Relaxed structures from a DFT study of the reaction SiH3CH3* → SiH2CH3* + H* on Si-terminated TaSi2(10-12) precovered with 7.9 CH3 per nm²

They can include metastable forms and reference structures, such as a clean host or a free molecule. Learned potentials proposed many of the starting structures, and made any amorphous part.

A slab (C12H36Si60Ta27), relaxed in rev-vdW-DF2 with the first 45 atoms held:
135
Lattice="14.3049 0 0 -4.6427 10.6756 0 0 0 25" pbc="T T F"
Si 10.787 1.638 6
Si 6.519 2.264 6.038
Si -0.298 5.197 6
Si 9.74 5.822 6.038
Si 2.923 8.755 6
Si -1.344 9.381 6.038
Si 13.721 0.529 6.488
Si 2.636 4.087 6.488
Si 5.857 7.646 6.488
Ta 8.317 0.564 6.88
Si 4.068 1.101 6.86
Ta 11.538 4.123 6.88
Si 7.289 4.66 6.86
Ta 0.454 7.681 6.88
Si 10.509 8.218 6.86
Ta 0.257 3.004 7.31
Ta 3.478 6.563 7.31
Ta 6.698 10.121 7.31
Ta 1.67 0.107 7.74
Ta 4.891 3.665 7.74
Ta 8.112 7.224 7.74
Si 9.069 3.049 7.759
Si -2.015 6.607 7.759
Si 1.205 10.166 7.759
Si 12.182 1.921 8.132
Si 1.098 5.48 8.132
Si 4.319 9.038 8.132
Si 6.761 2.045 8.581
Si 2.493 2.671 8.62
Si 9.981 5.604 8.581
Si 5.714 6.229 8.62
Si -1.103 9.162 8.581
Si 8.935 9.788 8.62
Si 9.695 0.936 9.069
Si -1.389 4.494 9.069
Si 1.831 8.053 9.069
Si 0.042 1.508 9.442
Si 3.263 5.067 9.442
Si 6.483 8.625 9.442
Ta 4.291 0.971 9.461
Ta 7.512 4.53 9.461
Ta 10.733 8.088 9.461
Ta 10.536 3.411 9.891
Ta -0.548 6.97 9.891
Ta 2.672 10.528 9.891
Ta 11.948 0.506 10.282
Si 5.037 3.435 10.291
Si 8.278 7.025 10.315
Ta 4.092 7.611 10.326
Si -2.805 10.58 10.338
Ta 0.866 4.106 10.353
Si 11.351 5.874 10.646
Si 8.174 2.313 10.667
Si 0.3 9.432 10.687
Si 2.713 2.45 11.14
Si 1.728 6.657 11.144
Si 4.917 10.218 11.131
Si 12.795 3.023 11.298
Si 5.91 6.024 11.294
Si 9.156 9.604 11.298
Si 5.634 1.344 11.753
Si 8.846 4.943 11.805
Si -2.229 8.526 11.789
Ta 6.727 8.566 11.943
Ta 3.538 4.893 11.976
Si -0.87 5.436 11.967
Ta 0.332 1.36 12.054
Si 10.337 1.94 12.134
Si 2.467 8.976 12.117
Ta 6.535 3.759 12.305
Ta 9.765 7.337 12.392
Ta 3.308 0.265 12.453
Ta 11.11 4.445 12.75
Ta 0.061 7.909 12.742
Ta 7.921 0.822 12.758
Si 11.987 0.36 12.929
Si 4.442 7.765 12.921
Si 1.176 5.285 13.073
Si 7.397 6.38 13.269
Si 4.199 2.72 13.359
Si -2.239 6.696 13.515
Si -3.624 9.936 13.453
Si 8.791 3.12 13.61
Si 0.995 10.215 13.554
Si 1.695 3.011 13.701
Si 5.229 9.975 13.78
H 3.978 5.403 14.055
H -1.308 4.092 14.179
C 3.953 6.513 14.281
Si 13.41 1.622 14.36
H 9.359 7.693 14.392
H 11.445 3.091 14.463
C 9.632 8.779 14.618
H 3.237 0.407 14.696
H 2.951 6.745 14.672
C 12.511 3.275 14.752
H 8.643 9.223 14.798
H 7.605 0.829 14.861
H -0.26 7.856 14.916
C -2.271 10.391 14.854
C 6.702 0.136 15.034
C -1.161 7.164 15.037
H 4.695 6.591 15.09
C 4.934 2.924 15.152
H 6.036 2.878 15.154
C 7.184 6.159 15.173
H -1.869 9.534 15.399
H 1.713 0.301 15.512
C 9.157 3.493 15.47
H 6.537 5.323 15.472
H -0.749 6.232 15.453
H 2.482 9.926 15.529
C 1.768 3.248 15.625
H 4.637 3.9 15.56
H 8.173 5.996 15.624
H 6.775 7.09 15.591
H 10.183 8.664 15.566
H 9.716 4.421 15.668
C 5.493 9.706 15.67
H 6.106 0.711 15.752
H 4.559 2.147 15.837
H 12.495 3.583 15.81
H -1.759 7.672 15.807
H 9.746 2.647 15.859
H 2.43 4.096 15.853
H 6.492 9.301 15.891
H 0.768 3.501 16.009
H 8.21 3.536 16.03
C 13.511 0.93 16.142
H 4.742 9.015 16.085
H 2.137 2.363 16.168
H 5.386 10.669 16.196
H 9.332 10.624 16.274
H 12.484 0.876 16.54
H -0.244 1.652 16.765
